First-principles data

compound  symmetry  case  functional  remark  net spin on all the Ga atoms [electrons]  net spin on all the Hf atoms [electrons]  net spin on all the In atoms [electrons]  net spin on all the O atoms [electrons]  net spin on all the Zn atoms [electrons]
monoclinic InGaZnO4  P2/m  V(Zn)-Hf(In) pair, Ga and Zn arranged in rows, spin-1/2 defect of charge 0, on the In site surrounded by 6 O at 2.19 Å on average, symmetry close to C1  DD-PBE0 on HSE06 geometries  this charge is never the stable one  -0.01  0.00  0.00  1.01  0.01